BaCoLa$_{2}$ [P$\bar{3}$m1, #164] | AM05 | cell volume per atom: 33.9 A^3/atom
BiGaO3 [Pmc21], (010) surface, 17.6 Å film | HSE06 | VBM depth below vacuum: 5.97 eV
Pb$_{3}$Se$_{4}$Sn$_{2}$Te [Cm, #8], neutral point defect Pb$_{\mathrm{Sn}}$ (next to 6 Se), cell size N$_{atoms}$ = 30 | r2SCAN | average outward movement of the atoms coordinating the defect site: 0.041 Å | largest displacement of a host atom: 0.100 Å
NaGaBr$_{4}$ (sodium tetrabromogallate) [Pnma, #62], neutral point defect Vac$_{\mathrm{Br}}$ (site 2 of 3), cell size N$_{atoms}$ = 24 | DD-RSH-CAM (remark: doubtful) | calculated largest eigenvalue gap in the neighborhood of the Fermi level: 3.330 eV